{"formula": "LiNbO3-type MgTiO3", "sg": "R3c", "xc": "PBEsol+DMFT", "calculated band gap [eV]": 4.85, "measured": "MgTiO3 (R-3): band gap 3.7 eV (298 K)"}
{"formula": "InAuAs2", "sg": "C2/m", "case": "(010) surface, 5.5 Å film", "xc": "HSE06", "calculated band gap [eV]": 0.00}
{"formula": "IrGaAl4", "sg": "I41/amd", "xc": "OFR2", "calculated band gap [eV]": 0.00}
{"formula": "Hf2Ni2Ga", "case": "(101) slab, slab thickness of about 12 Å, indexed in the ordered cell, Ni atoms nearest the surface replaced with Pt", "xc": "HSEsol", "calculated band gap [eV]": 0.00}
{"formula": "KRb2Ag3O6", "sg": "P2/m", "xc": "HSE06", "remark": "doubtful: the step to a band edge, which was taken from another method's bands, may not hold here", "calculated band gap [eV]": 2.18}
{"formula": "Zn5Se2Te3(1 0 0) slab", "sg": "Imm2", "case": "6.3 Å thick film", "xc": "HSE06", "calculated band gap [eV]": 2.66}
{"formula": "ScAlO3", "sg": "P21/m", "xc": "HSE06", "calculated band gap [eV]": 6.80}
{"formula": "Al2InGaN4", "sg": "I-4", "xc": "HSE06", "calculated band gap [eV]": 3.32}
{"formula": "RuCoCu2", "sg": "P4/mmm", "xc": "HSE06", "calculated band gap [eV]": 0.00}
{"formula": "theta-Al2O3", "sg": "C2/m", "case": "(001) surface, 10.9 Å film", "xc": "HSE06@PBE", "calculated band gap [eV]": 4.70, "measured": "bulk Al2O3 (θ, C2/m): band gap 7.4 eV"}
{"formula": "SrMgC4", "sg": "C2/m", "xc": "HSE06", "calculated band gap [eV]": 2.95}
{"formula": "CdHg2S3(1 0 0) slab", "sg": "I-4m2", "case": "8.3 Å thick film", "xc": "PBEsol", "calculated band gap [eV]": 0.93}